First-principles data

r2SCAN+rVV10 run on uncovered monoclinic ZrO2 (-111), reaction Zr(tfac)2* + Htfac(g) → Zr(tfac)3* + H* (on O) (tfac = trifluoroacetylacetonate) at a top Zr atom (originally bonded to 6 O), 1.33 nm² slab cell (remark: not checked against measurements; a state may be metastable; crowded by its periodic images; the last uptake includes an O atom's return to its site) finished: reaction energy ΔE for taking up the ligand = -0.42 eV
r2SCAN+rVV10 run on α-AlF3 (11-20), reaction Al* + F* + SiI4(g) → AlI* + SiFI3(g) at a top Al atom (originally bonded to 5 F), 1.39 nm² slab cell (remark: not checked against measurements) finished: reaction energy ΔE for taking up the ligand = -0.21 eV